DFT results

1. rhombohedral WMoO₆ (space group R3, #146), temperature: 900, bands: hse06, carriers: electrons, doping: 19: r2SCAN's bands fitted to HSE06's (with spin-orbit coupling) band gap of the bands used, in HSE06 with spin-orbit coupling 3.25 eV
2. tetragonal SrPb₄Se₅ (space group I4/m, #87), temperature: 600, bands: hse06, carriers: electrons, doping: 19: r2SCAN's bands fitted to HSE06's (with spin-orbit coupling) band gap of the bands used, in HSE06 with spin-orbit coupling 1.02 eV
3. cubic PaCoGe (space group F-43m, #216), temperature: 900, bands: hse06, carriers: holes, doping: 19: r2SCAN's bands fitted to HSE06's (with spin-orbit coupling) band gap of the bands used, in HSE06 with spin-orbit coupling 0.42 eV
4. rhombohedral YInS₂ (space group R-3m, #166), temperature: 600, bands: hse06, carriers: holes, doping: 19: r2SCAN's bands fitted to HSE06's (with spin-orbit coupling) band gap of the bands used, in HSE06 with spin-orbit coupling 1.50 eV
5. orthorhombic AgBSe₂ (space group Pna2₁, #33), temperature: 900, bands: hse06, carriers: electrons, doping: 19: r2SCAN's bands fitted to HSE06's (with spin-orbit coupling) band gap of the bands used, in HSE06 with spin-orbit coupling 2.68 eV
6. monoclinic Mg₃CdSb₄ (space group P2₁, #4), temperature: 300, bands: hse06, carriers: electrons, doping: 19: r2SCAN's bands fitted to HSE06's (with spin-orbit coupling) band gap of the bands used, in HSE06 with spin-orbit coupling 1.00 eV
7. monoclinic KBaBiUO₇ (space group P2₁/m, #11): r2SCAN's bands fitted to HSE06's (with spin-orbit coupling) band gap of the bands used, in HSE06 with spin-orbit coupling 3.10 eV
8. In4S3 (space group C2/m), temperature: 600, bands: hse06, carriers: holes, doping: 19: r2SCAN's bands fitted to HSE06's (with spin-orbit coupling) band gap of the bands used, in HSE06 with spin-orbit coupling 1.03 eV
9. orthorhombic BaCuScTe₃ (space group Cmcm, #63), temperature: 600, bands: hse06, carriers: holes, doping: 19: r2SCAN's bands fitted to HSE06's (with spin-orbit coupling) band gap of the bands used, in HSE06 with spin-orbit coupling 0.65 eV
10. triclinic Rh₃IrS₆ (space group P-1, #2), temperature: 900, bands: hse06, carriers: holes, doping: 19: r2SCAN's bands fitted to HSE06's (with spin-orbit coupling) band gap of the bands used, in HSE06 with spin-orbit coupling 1.19 eV
11. tetragonal AgBeAuSiTe₄ (space group I-4, #82), temperature: 600, bands: hse06, carriers: electrons, doping: 19: r2SCAN's bands fitted to HSE06's (with spin-orbit coupling) band gap of the bands used, in HSE06 with spin-orbit coupling 1.12 eV
12. monoclinic Hg₂As₃P (space group P2₁, #4), temperature: 600, bands: hse06, carriers: holes, doping: 19: r2SCAN's bands fitted to HSE06's (with spin-orbit coupling) band gap of the bands used, in HSE06 with spin-orbit coupling 1.07 eV
13. Lu2Sc2C3 (space group I213), temperature: 600, bands: hse06, carriers: holes, doping: 19: r2SCAN's bands fitted to HSE06's (with spin-orbit coupling) band gap of the bands used, in HSE06 with spin-orbit coupling 1.14 eV
14. hexagonal GeSiBr (space group P6₃/mmc, #194), temperature: 300, bands: hse06, carriers: electrons, doping: 19: r2SCAN's bands fitted to HSE06's (with spin-orbit coupling) band gap of the bands used, in HSE06 with spin-orbit coupling 1.31 eV
15. Li3Zr4Ni4In3Pb (space group R3m), temperature: 300, bands: hse06, carriers: electrons, doping: 19: r2SCAN's bands fitted to HSE06's (with spin-orbit coupling) band gap of the bands used, in HSE06 with spin-orbit coupling 0.68 eV
16. Li3BaYMg2Sb4 (space group P3m1), temperature: 600, bands: hse06, carriers: electrons, doping: 19: r2SCAN's bands fitted to HSE06's (with spin-orbit coupling) band gap of the bands used, in HSE06 with spin-orbit coupling 0.52 eV
17. rhombohedral GaAlTe₂ (space group R3m, #160), temperature: 600, bands: hse06, carriers: holes, doping: 19: r2SCAN's bands fitted to HSE06's (with spin-orbit coupling) band gap of the bands used, in HSE06 with spin-orbit coupling 1.26 eV
18. orthorhombic ZnGaON (space group Pmc2₁, #26): r2SCAN's bands fitted to HSE06's (with spin-orbit coupling) band gap of the bands used, in HSE06 with spin-orbit coupling 1.79 eV
19. Pb2PoTe (space group Fd-3m), temperature: 300, bands: hse06, carriers: holes, doping: 19: r2SCAN's bands fitted to HSE06's (with spin-orbit coupling) band gap of the bands used, in HSE06 with spin-orbit coupling 0.10 eV
20. PbTe (space group P63/mmc), temperature: 300, bands: hse06, carriers: holes, doping: 19: r2SCAN's bands fitted to HSE06's (with spin-orbit coupling) band gap of the bands used, in HSE06 with spin-orbit coupling 0.06 eV
21. cubic Nb₃Sb₂Te₅ (space group I-43m, #217), temperature: 600, bands: hse06, carriers: holes, doping: 19: r2SCAN's bands fitted to HSE06's (with spin-orbit coupling) band gap of the bands used, in HSE06 with spin-orbit coupling 1.18 eV
22. monoclinic As₂Te₂Se (space group P2₁/c, #14), temperature: 600, bands: hse06, carriers: electrons, doping: 19: r2SCAN's bands fitted to HSE06's (with spin-orbit coupling) band gap of the bands used, in HSE06 with spin-orbit coupling 1.38 eV
23. tetragonal ZnSb₂ (space group P4₁2₁2, #92), temperature: 600, bands: hse06, carriers: holes, doping: 19: r2SCAN's bands fitted to HSE06's (with spin-orbit coupling) band gap of the bands used, in HSE06 with spin-orbit coupling 1.23 eV
24. orthorhombic BaNiO₂ (space group Cmcm, #63), temperature: 600, bands: hse06, carriers: holes, doping: 19: r2SCAN's bands fitted to HSE06's (with spin-orbit coupling) band gap of the bands used, in HSE06 with spin-orbit coupling 2.66 eV
25. monoclinic CuAu₂NbTeSe₃ (space group Cm, #8), temperature: 600, bands: hse06, carriers: electrons, doping: 19: r2SCAN's bands fitted to HSE06's (with spin-orbit coupling) band gap of the bands used, in HSE06 with spin-orbit coupling 1.54 eV
26. alpha-GeTe, temperature: 900, bands: hse06, carriers: electrons, doping: 19: r2SCAN's bands fitted to HSE06's (with spin-orbit coupling) band gap of the bands used, in HSE06 with spin-orbit coupling 0.63 eV
27. tetragonal Ga₂Te₅ (space group I4/m, #87), temperature: 600, bands: hse06, carriers: holes, doping: 19: r2SCAN's bands fitted to HSE06's (with spin-orbit coupling) band gap of the bands used, in HSE06 with spin-orbit coupling 1.44 eV
28. monoclinic BaSn₇S₈ (space group Cm, #8), temperature: 600, bands: hse06, carriers: holes, doping: 19: r2SCAN's bands fitted to HSE06's (with spin-orbit coupling) band gap of the bands used, in HSE06 with spin-orbit coupling 1.29 eV
29. Ag2MgGeTe4 (space group Pc): r2SCAN's bands fitted to HSE06's (with spin-orbit coupling) band gap of the bands used, in HSE06 with spin-orbit coupling 1.04 eV
30. stannite Cu₂ZnSiTe₄, temperature: 600, bands: hse06, carriers: holes, doping: 19: r2SCAN's bands fitted to HSE06's (with spin-orbit coupling) band gap of the bands used, in HSE06 with spin-orbit coupling 0.84 eV
31. tetragonal CuIn₅Te₈ (space group I-4m2, #119), temperature: 600, bands: hse06, carriers: holes, doping: 19: r2SCAN's bands fitted to HSE06's (with spin-orbit coupling) band gap of the bands used, in HSE06 with spin-orbit coupling 0.76 eV
32. orthorhombic FeSi₂ (space group Cmce, #64): r2SCAN's bands fitted to HSE06's (with spin-orbit coupling) band gap of the bands used, in HSE06 with spin-orbit coupling 1.60 eV